First-principles data

compound, system, functional, shortest distance from the molecule's C to the surface's Co [Å], height of the precursor's Co above the undisturbed layer's top heavy atom [Å], net Bader charge of the adsorbed molecule [e]
bare Co(0001) surface, "dicarbonyl(cyclopentadienyl)cobalt adsorbed on a full inhibitor layer of (dimethylamino)trimethylsilane (bound by SiMe3(NMe2) → SiC5H14N* + ½ H2; 2.0 per nm²), 1.47 nm² of surface per supercell", r2SCAN+rVV10, 1.92, -3.1, -1.39